formula, symmetry, system, functional, remark, result
Fe₄CoPt₃B₄, "Amm2, No. 38", -, r2SCAN, -, density of states within about 0.4 eV of the Fermi level 0.489 states/eV per atom; spin polarisation near the Fermi level -46.27 %; largest spin moment on one atom 2.998 μB
Hf₆Zn₄InPb, "I4/mmm, No. 139", -, r2SCAN, -, density of states within about 0.4 eV of the Fermi level 0.682 states/eV per atom
TaMoN₂, "Pmm2, No. 25", "Pmm2 chemical order, 33% hetero-pairs", BEEF-vdW, -, density of states within about 0.4 eV of the Fermi level 0.410 states/eV per atom
Cr5B3, I4/mcm, +1.12% shear strain between [001] and [100], PBEsol, -, density of states within about 0.4 eV of the Fermi level 0.797 states/eV per atom; energy relative to the unstrained cell 0.791 meV/atom; shear stress 2.518 GPa
AgRu₂Al₃In, "Amm2, No. 38", -, PBEsol, -, density of states within about 0.4 eV of the Fermi level 0.426 states/eV per atom
Sc₂W₂BC₂, "P1, No. 1", biaxially strained by +0.8% in the (001) plane, r2SCAN, -, "density of states within about 0.4 eV of the Fermi level 0.405 states/eV per atom; energy relative to the unstrained cell 2.126 meV/atom; mean in-plane stress, positive in tension 3.144 GPa"
Co₁₂Cu₃Pd, "P-6m2, No. 187", -, PBEsol, -, density of states within about 0.4 eV of the Fermi level 0.972 states/eV per atom; spin polarisation near the Fermi level -52.22 %; largest spin moment on one atom 1.562 μB
VCrB₈, "Pmn2₁, No. 31", pressurized to 8 GPa, r2SCAN, -, density of states within about 0.4 eV of the Fermi level 0.234 states/eV per atom
U₃O₈, "P-31m, No. 162", -, HSE12s, doubtful, density of states within about 0.4 eV of the Fermi level 0.253 states/eV per atom; spin polarisation near the Fermi level 100 %
La₃PtPd₈, "R-3m, No. 166", -, TM, -, density of states within about 0.4 eV of the Fermi level 0.576 states/eV per atom
CrNi₃As₂, "Ibam, No. 72", in the unit cell of CrPd₃As₂, r²SCAN+rVV10, -, density of states within about 0.4 eV of the Fermi level 0.790 states/eV per atom; spin polarisation near the Fermi level 2.81 %; largest spin moment on one atom 3.526 μB
Fe₂Co₇Pd₃, "Cm, No. 8", -, HSE12s, -, density of states within about 0.4 eV of the Fermi level 0.277 states/eV per atom; spin polarisation near the Fermi level -26.47 %; largest spin moment on one atom 3.582 μB
FeCSi, C2/m, spins ferromagnetic, TM, -, density of states within about 0.4 eV of the Fermi level 0.371 states/eV per atom; spin polarisation near the Fermi level -0.13 %; largest spin moment on one atom 0.597 μB
ordered In₁.₂₅Al₀.₇₅NSb, "R3m, No. 160", -, r2SCAN, -, density of states within about 0.4 eV of the Fermi level 0.305 states/eV per atom
TaCo₃, "R-3m, No. 166", -, v2-sregTM, -, density of states within about 0.4 eV of the Fermi level 0.933 states/eV per atom
MnCuSi, "Cm, No. 8", -, PBEsol, doubtful, density of states within about 0.4 eV of the Fermi level 0.578 states/eV per atom; spin polarisation near the Fermi level -21.27 %; largest spin moment on one atom 1.790 μB
Hf₃WO₈, "P-4m2, No. 115", -, PBEsol, -, density of states within about 0.4 eV of the Fermi level 0.312 states/eV per atom
Zr₆IrBiSb, "P-6, No. 174", -, OFR2, -, density of states within about 0.4 eV of the Fermi level 0.817 states/eV per atom
VTeS, "P2/m, No. 10", "AFM, alternating (010) planes", HISS, -, density of states within about 0.4 eV of the Fermi level 0.183 states/eV per atom; spin polarisation near the Fermi level 19.26 %; largest spin moment on one atom 1.736 μB
Pd₃PtNi₆, "Cm, No. 8", "Cm chemical order, 41% hetero-pairs", HISS, -, density of states within about 0.4 eV of the Fermi level 0.261 states/eV per atom; spin polarisation near the Fermi level -21.54 %; largest spin moment on one atom 1.377 μB
La₂FePdGe₄, "Amm2, No. 38", ferromagnetic configuration, LAK, -, density of states within about 0.4 eV of the Fermi level 0.551 states/eV per atom; spin polarisation near the Fermi level -33.15 %; largest spin moment on one atom 2.661 μB
BaHg₂, "Imma, No. 74", -, r2SCAN, -, density of states within about 0.4 eV of the Fermi level 0.665 states/eV per atom
TaWMo₂S₈, "Cm, No. 8", "under biaxial strain of -3.6% in the (100) plane, other dimensions fixed", r²SCAN+D3(BJ), -, "density of states within about 0.4 eV of the Fermi level 0.276 states/eV per atom; energy relative to the unstrained cell 46.38 meV/atom; mean in-plane stress, positive in tension -12.01 GPa"
RuFe2AlC, P4/mmm, spins parallel, N12, -, density of states within about 0.4 eV of the Fermi level 0.961 states/eV per atom; spin polarisation near the Fermi level -32.63 %; largest spin moment on one atom 0.583 μB
Mn2CoSi3, Cmmm, -, PBEsol, -, density of states within about 0.4 eV of the Fermi level 0.715 states/eV per atom; largest spin moment on one atom 1.609 μB
Ta₈Ru₃Zn, "P4/mmm, No. 123", -, HSE06, -, density of states within about 0.4 eV of the Fermi level 0.566 states/eV per atom; shear modulus (Hill average) 80.34 GPa; Young's modulus (Hill average) 216.6 GPa; elastic constant C11 313.6 GPa; elastic constant C12 253.3 GPa; elastic constant C13 171.0 GPa
InV₄Cu₃O₁₂, "Im-3, No. 204", -, mTASK, -, density of states within about 0.4 eV of the Fermi level 0.318 states/eV per atom; spin polarisation near the Fermi level 97.70 %; largest spin moment on one atom 1.321 μB
Ag₂CuAl₉, "C2/m, No. 12", -, PBEsol, -, density of states within about 0.4 eV of the Fermi level 0.316 states/eV per atom
MnGeSe4, C2/m, spins ferromagnetic, rVV10, -, density of states within about 0.4 eV of the Fermi level 0.453 states/eV per atom; spin polarisation near the Fermi level -8.57 %; largest spin moment on one atom 2.756 μB
NiPdAuZn₃, "I4/mmm, No. 139", biaxially strained by +1.5% in the (110) plane, r²SCAN+rVV10, -, "density of states within about 0.4 eV of the Fermi level 0.298 states/eV per atom; energy relative to the unstrained cell 3.717 meV/atom; mean in-plane stress, positive in tension 3.212 GPa"
C14 TaCo2, P63/mmc, +1.2% biaxial strain in the (10-10) plane, PBEsol, -, "density of states within about 0.4 eV of the Fermi level 1.449 states/eV per atom; energy relative to the unstrained cell 5.085 meV/atom; mean in-plane stress, positive in tension 5.657 GPa"
HfTaFe₄, "P-3m1, No. 164", -, LDA, -, density of states within about 0.4 eV of the Fermi level 1.334 states/eV per atom; spin polarisation near the Fermi level -9.34 %; largest spin moment on one atom 1.417 μB